Calculated properties

We ran transition-state theory on rev-vdW-DF2//r²SCAN+rVV10 on the reaction [CH3O]* + Mo(NtBu)2(NMe2)2 → NMe2* + [CH3O]Mo(NtBu)2(NMe2) (Mo(NtBu)2(NMe2)2 = bis(tert-butylimido)bis(dimethylamido)molybdenum) at a full inhibitor layer of trimethoxy(propyl)silane (bound by Si(nPr)(OMe)3 → SiC5H13O2* + CH3O*; 1.7 per nm²) on clean (100) surface of TiN (1.78 nm² slab cell, gas phase at 10 Pa) (remark: not checked against measurements; a higher saddle may lie on the way; an unconfirmed saddle; with estimated vibrations) and found that its log10 of the reverse rate constant in s⁻¹ (250 °C) is 3.4 and its log10 of the reaction probability per collision (250 °C) is -25.0.

We ran transition-state theory on rev-vdW-DF2//r²SCAN+rVV10 on the reaction HfCp(NMe2)3 → C11H22HfN3* + H* (by C-H scission; HfCp(NMe2)3 = (cyclopentadienyl)tris(dimethylamido)hafnium) at a full inhibitor layer of butanethiol (bound by BuSH → C4H9S* + ½ H2; 5.7 per nm²), less one molecule per cell, on Ru (0001), bare (1.57 nm² slab cell, gas phase at 10 Pa) (remark: not checked against measurements; a higher saddle may lie on the way; a product has no bond to the surface, and might desorb; an unconfirmed saddle; with estimated vibrations) and found that its log10 of the reverse rate constant in s⁻¹ (250 °C) is -1.3.

We ran transition-state theory on ωB97M-V//r²SCAN+rVV10 on the reaction O-H* + Hf(NMe2)4 → O-Hf(NMe2)3* + HNMe2 (Hf(NMe2)4 = tetrakis(dimethylamido)hafnium) at a full inhibitor layer of iodoethane (bound by EtI → C2H5* + I*; 1.7 per nm²) on amorphous HfO2 film surface with an areal OH density of 6.7/nm² (1.19 nm² slab cell, gas phase at 10 Pa) (remark: not checked against measurements; one patch of a glass that a learned potential made; other bonds change too; with estimated vibrations) and found that its log10 of the reverse rate constant in s⁻¹ (250 °C) is 8.2, its Arrhenius activation energy of desorption of the gaseous product (250 °C) is 1.01 eV, its log10 of the rate constant of desorption of the gaseous product in s⁻¹ (250 °C) is 9.5 and its log10 of the reaction probability per collision (250 °C) is 0.0.

When the reaction AlMe3 → AlMe2* + Me* (AlMe3 = trimethylaluminium) at a full inhibitor layer of butanethiol (bound by BuSH → C4H9* + S* + ½ H2; 2.7 per nm²), less one molecule per cell, on W (110), bare (1.48 nm² slab cell, gas phase at 10 Pa) is calculated with transition-state theory on r²SCAN+rVV10 (remark: not checked against measurements; from a constrained structure, not a true saddle; with estimated vibrations), the log10 of the reverse rate constant in s⁻¹ (250 °C) is 9.7 and the log10 of the forward rate per site in s⁻¹, ignoring the reverse reaction (250 °C) is 4.4.

When the reaction O-H* + Mo(NtBu)2(NMe2)2 → O-Mo(NtBu)2(NMe2)* + HNMe2 (Mo(NtBu)2(NMe2)2 = bis(tert-butylimido)bis(dimethylamido)molybdenum) at a full inhibitor layer of (dimethylamino)trimethylsilane (bound by SiMe3(NMe2) + H* → SiC3H9* + C2H7N; 2.7 per nm²), less one molecule per cell, on amorphous Al2O3 film surface with an areal OH density of 7.2/nm² (1.11 nm² slab cell, gas phase at 10 Pa) is calculated with transition-state theory on HSE06-D3(BJ)//r²SCAN+rVV10 (remark: not checked against measurements; a surface atom is drawn up, over an unknown barrier; from a constrained structure, not a true saddle; one patch of a glass that a learned potential made; the slab has a lower form; the true top may be higher; with estimated vibrations), the log10 of the reverse rate constant in s⁻¹ (250 °C) is 8.4.